Computed values

[r²SCAN] ZnBeSe2 (Pmc21): enthalpy of formation = -0.9 eV atom⁻¹
[HSE] Cu2ZnSiSe4 (I-4): enthalpy of formation = -0.6 eV atom⁻¹
[r2SCAN+rVV10] orthorhombic Mg4W3Mo2N10H2 (Cmcm): enthalpy of formation = -0.9 eV atom⁻¹
[r²SCAN] tetragonal V5B2HS (I4/mcm): enthalpy of formation = -0.8 eV atom⁻¹
[HSE] La3NbO7 (Cmcm): enthalpy of formation = -3.4 eV atom⁻¹
[r²SCAN] orthorhombic Zr3CuS (Cmcm): enthalpy of formation = -0.8 eV atom⁻¹
[r²SCAN] rhombohedral TiPt6Sn (R-3m): enthalpy of formation = -0.6 eV atom⁻¹
[r²SCAN] tetragonal Ti5Re3OsPd (P4/mmm): enthalpy of formation = -0.6 eV atom⁻¹
[GGA-PBEsol] orthorhombic TlLaO3 (Pnma): enthalpy of formation = -2.1 eV atom⁻¹
[r2SCAN+rVV10] cubic Sr3Zn3Te2O12 (Ia-3d): enthalpy of formation = -2.1 eV atom⁻¹
[r²SCAN] trigonal Ir3Si2 (P-3m1), no spin: enthalpy of formation = -0.7 eV atom⁻¹
[r²SCAN] Li2MgZr2N4 (R-3m): enthalpy of formation = -1.4 eV atom⁻¹